{"compound": "rhombohedral ordered Rb0.5K0.5H", "space_group": "R3m, no. 160", "method": "hybrid DFT (HSE06)", "calculated Eg^dir [eV]": 4.228}
{"compound": "tetragonal Cu2Ag", "space_group": "P4/nmm, no. 129", "method": "hybrid DFT (HSE06)", "remark": "doubtful: the cell is unstable against strain in DFT", "elastic stiffness c11 [GPa]": 85.67, "elastic stiffness c12 [GPa]": 115.3, "elastic stiffness c13 [GPa]": 88.34, "elastic stiffness c33 [GPa]": 131.9, "elastic stiffness c44 [GPa]": -20.89}
{"compound": "MgPb4S5", "space_group": "R-3m", "method": "DFT (r2SCAN)", "lattice constant a [Å]": 4.102, "unit-cell parameter c [Å]": 51.10, "density [g/cm^3]": 6.780, "average nearest-neighbor distance [Å]": 2.891}
{"compound": "cubic Y3AlO", "space_group": "Pm-3m, no. 221", "method": "r2SCAN+rVV10", "mean atomic volume [Å³/atom]": 20.8}
{"compound": "trigonal RbKAgRhH6", "space_group": "P3m1, no. 156", "method": "DFT (PBEsol)", "electron effective mass m* [m_0]": 0.69}
{"compound": "cubic Ti4O", "space_group": "Pm-3m, no. 221", "method": "MACE-MPA-0 (machine-learned potential)", "heat of formation [eV per atom]": -1.12}
{"compound": "monoclinic Na3LiSr2O4", "space_group": "Cm, no. 8", "system": "+2% biaxial strain in the (100) plane", "method": "HSE06+BSE", "n_BSE(589 nm)": 1.964}
{"compound": "cubic YPt5", "space_group": "F-43m, no. 216", "system": "on the lattice of YAu5", "method": "BLYP", "electronic DOS in a window of about ±0.2 eV centered on the Fermi energy [states/eV per atom]": 1.169}
{"compound": "orthorhombic ordered Ge0.75Si0.25O2", "space_group": "Immm, no. 71", "method": "PET-OMAD-S (machine-learned potential)", "directionally averaged lattice thermal conductivity κL at 300 K [W m-1 K-1]": 33.25, "average κL at 300 K (isotopically pure) [W m-1 K-1]": 34.80}
{"compound": "Mo2Co3Ni", "space_group": "P-6m2", "method": "DFT (PBEsol)", "remark": "doubtful", "magnetic moment per atom [μB per atom]": 0.29}
{"compound": "CsAgMgTe2", "space_group": "I-4m2", "method": "v2-sregTM", "calculated energy band gap [eV]": 1.93}
{"compound": "tetragonal Ta8In", "space_group": "I4/mmm, no. 139", "system": "on the lattice of Ta8Al", "method": "DFT (PBEsol)", "remark": "without LO-TO splitting", "ω_max(Γ) [cm⁻¹]": 194}
{"compound": "trigonal Zr2SnS2Se4", "space_group": "P3m1, no. 156", "system": "-2.4% uniaxial strain along [11-20]", "method": "HISS", "calculated Eg^dir [eV]": 1.746}
{"compound": "D022 VPd3", "space_group": "I4/mmm, no. 139", "system": "-1% biaxial strain in the (001) plane", "method": "DFT (r2SCAN)", "electronic DOS in a window of about ±0.2 eV centered on the Fermi energy [states/eV per atom]": 0.759, "mean Fermi speed [10⁵ m/s]": 3.552, "spin polarization near EF [%]": 42.43, "largest local magnetic moment (spin contribution) [μB]": 1.338, "E(ε) − E(0) [meV/atom]": 1.845, "average in-plane stress (σxx + σyy)/2 (tensile > 0) [GPa]": -2.102}
{"compound": "rhombohedral Ag2Cu3", "space_group": "R-3m, no. 166", "method": "DFT (PBEsol)", "mean atomic volume [Å³/atom]": 14.6}
{"compound": "delta-Al3Ni2", "space_group": "P-3m1", "system": "-3% uniaxial strain along [11-20], other dimensions held", "method": "DFT (r2SCAN)", "electronic DOS in a window of about ±0.2 eV centered on the Fermi energy [states/eV per atom]": 0.231, "E(ε) − E(0) [meV/atom]": 10.76, "uniaxial tensile stress (negative in compression) [GPa]": -8.744}
{"compound": "hexagonal KGaGe", "space_group": "P63/mmc, no. 194", "method": "DFT (PBEsol)", "softest optical mode frequency at q = 0 (negative if unstable) [cm⁻¹]": 40.64}
{"compound": "trigonal PbAl2Si2O8", "space_group": "P-3, no. 147", "method": "r2SCAN+rVV10", "mean atomic volume [Å³/atom]": 13.7}
{"compound": "MgBe2S3", "space_group": "Cc", "method": "mBJ", "calculated Eg^dir [eV]": 4.648}
{"compound": "cubic AuNbF6", "space_group": "Fm-3m, no. 225", "method": "vdW-DF-cx", "mean atomic volume [Å³/atom]": 21.3}
{"compound": "HgCd3S2Se2", "space_group": "Pmm2", "method": "mBJ", "directionally averaged hole effective mass (harmonic mean) [m_0]": 0.421}
{"compound": "orthorhombic TiAg", "space_group": "Pmma, no. 51", "method": "LDA+SOC", "electronic DOS in a window of about ±0.2 eV centered on the Fermi energy [states/eV per atom]": 1.422, "largest local magnetic moment (spin contribution) [μB]": 0.394, "magnitude of the largest atomic orbital magnetic moment [μB]": 0.004}
{"compound": "orthorhombic Si2CN4", "space_group": "Aea2, no. 41", "system": "+2.25% shear strain between [001] and [100]", "method": "QSGW", "calculated Eg^dir [eV]": 7.654}
{"compound": "SiC2O4", "space_group": "C2/c", "method": "rev-vdW-DF2", "remark": "doubtful: it includes the strain energy of another functional's geometry", "heat of formation [eV per atom]": -1.19}